Simulation summary

According to r²SCAN+rVV10, the band of the O-H stretch of OH bonded to Hf and Si (one mode per cell) at the reacting site after the step O-Hf(OMe)3* → O-HfH(OMe)2* + H2C=O (earlier: Hf(OMe)4 monomer binds at O-H and loses OMe as MeOH) on (101)-oriented alpha-cristobalite SiO2 with 4.9 Q3 Si-OH surface sites per nm² (1.6 nm² cell) (remark: the product may have lower forms) has an average bond length for the stretching mode of 0.969 Å and a longitudinal interatomic force constant (Cartesian IFC) of the bond of 46.3 eV/Å².